DFT results

Compound; Case; Theory; Kinetic energy of the Cl along the normal (at 8.89 fs) [eV]; Kinetic energy of the Cl along the normal (at 19.15 fs) [eV]; Kinetic energy of the Cl along the normal (at 29.11 fs) [eV]; Kinetic energy of the Cl along the normal (at 43.26 fs) [eV]; Kinetic energy of the Cl along the normal (at 60.02 fs) [eV]; Kinetic energy of the Cl along the normal (at 79.07 fs) [eV]
clean Al(111) + 10.9 Cl/nm²; recoil ejection of Cl from the surface, 6.867 eV Cl recoil perpendicular to and away from the surface, outermost site, 1 Cl–Al surface bond, cell area 0.83 nm², 0 K, one run; r2SCAN molecular dynamics; 5.77; 4.21; 3.11; 2.12; 1.57; 1.26